Ni7Zn3 (C2/m) | SevenNet-0 (machine-learned potential) | energy of formation -0.1 eV per atom
TiPtAu (No. 129) | r2SCAN | energy of formation -0.8 eV per atom
Ba₂VSe₃S (No. 4) | r2SCAN | energy of formation -1.8 eV per atom
Sr₂Pd₂Ga (No. 71) | MACE-MPA-0 (machine-learned potential) | energy of formation -0.7 eV per atom